Calculated properties

HSE06 on r²SCAN geometries run on amorphous In-Ga-Zn oxide (In:Ga:Zn = 2:3:1), In atom (with a share of the trapped electrons; neighbours O at 2.09, 2.16, 2.31 and 2.54 Å; nearest metal In at 2.83 Å; 4.63 Å from the defect) at interstitial H (charge -1; as a hydroxyl; nearest metals In at 2.6 Å, Ga at 2.6 Å, In at 2.7 Å, Ga at 2.8 Å and In at 2.8 Å) (remark: such values missed their lab check, which had only other elements; a learned potential made the glass; metals trap two of the electrons, and in HSE06 such forms are almost never as stable as charge +1; includes a lasting rearrangement of the glass) finished: ¹¹⁵In quadrupolar coupling constant C_Q = 291 MHz, EFG tensor asymmetry = 0.66
r²SCAN+rVV10 run on (100) surface of Si0.5Ge0.5 in the 2×1 reconstruction with one Cl at each end of every dimer, etch step (*Ge)(*Si)GeCl2 + H(g) → (*Si)GeHCl2 + *Ge• (H• breaking the Ge-Ge back bond; once the site has reacted with 1 Cl2), at a site with one Ge that starts bonded to Cl at 2.18, Cl at 2.27, Si at 2.44 and Ge at 2.52 Å, whose 2.52 Å bond breaks, 1.22 nm² cell (remark: includes the strain of a crowded layer; one random arrangement of the alloy) finished: ZPE(adsorbed reactant state) − ZPE(separated reactants) = 0.02 eV
LAK on r²SCAN geometries run on amorphous oxide with a metal composition of In:Ga:Zn = 3:1:1, In atom (bonded to 4 O; to 5 O without the defect; 2.32 Å from the defect) at an O vacancy (charge 0; the missing O was bonded to 4 In; nearest metals In at 1.8 Å, In at 1.9 Å, In at 2.3 Å, In at 2.8 Å and Zn at 3.8 Å) (remark: such values missed their lab check, which had only other elements; a learned potential made the glass; the structure isn't a minimum in HSE06; includes a lasting rearrangement of the glass) finished: ¹¹⁵In quadrupolar coupling constant C_Q = -292 MHz
RPBE on r²SCAN geometries run on Mo2C [Pbcn], Si migration by the vacancy mechanism, on Mo's site, paired with a vacancy of Mo, axes a < c < b (remark: not checked against measurements) finished: vacancy–solute binding energy, positive for attraction = 0.71 eV
PBEsol on rescaled r²SCAN geometries run on NbC (columbium carbide) [Fm-3m], F_i center, ground-state site, F source: HF, by-product: H2 (remark: not checked against measurements; the defect's cell may have distorted, which slightly raises its energy) finished: solution energy E_sol excluding zero-point energy = 4.41 eV, ZPE-corrected solution energy (ZPE from r2SCAN) = 4.34 eV
LAK on r²SCAN geometries run on amorphous gallium-zinc oxide (5:1 Ga:Zn), O atom (neighbours Ga at 1.83 Å (which has 4 O), Ga at 1.88 Å (4 O), Ga at 1.90 Å (4 O); 3.55 Å from the defect) at an O vacancy with one H 3.9 Å away (charge +1; as H on metal; the missing O was bonded to 3 Ga; the metals nearest to the vacant site are Ga at 1.8 Å, Ga at 2.1 Å, Ga at 2.4 Å, Ga at 2.9 Å and Ga at 3.2 Å) (remark: such values missed their lab check; a learned potential made the glass) finished: ¹⁷O quadrupolar coupling constant C_Q = 5.25 MHz, EFG tensor asymmetry = 0.02
hybrid DFT (HSE06) run on A-lanthanum sesquioxide, V_O-F_O, minimum-energy configuration at every charge state (remark: the spin is unsure; not checked against measurements) finished: (-3/-2) charge transition level above the VBM = 5.11 eV, shift per unit pressure of the (-2/-3) defect level measured from the valence band edge, ET − EV = 29 meV/GPa, d(EC − ET)/dp, -2/-3 level = -24 meV/GPa
HISS run on Ga on Al's site near the interface of amorphous Al2O3 on amorphous In3GaZn2O8, 5.1 Å into the amorphous Al2O3 from interface 1, at a site bonded to 5 O (remark: one site in one model; shallow levels aren't counted) finished: charge state stable throughout the band gap of amorphous In3GaZn2O8 = 0.00 e